First-principles data

- NaGaAs [C2/m], +3.38% shear deformation between [001] and [010]: PBEsol lowest optical phonon at the zone centre (negative if imaginary) 76.98 cm⁻¹